crystal	symmetry	functional	stiffness matrix element C11 [GPa]	stiffness matrix element C12 [GPa]	stiffness matrix element C13 [GPa]	stiffness matrix element C33 [GPa]	stiffness matrix element C44 [GPa]
Ti3Mo3CN5	P3m1	PET-OMat-S (machine-learned potential)	433.3	183.2	238.4	400.9	-68.71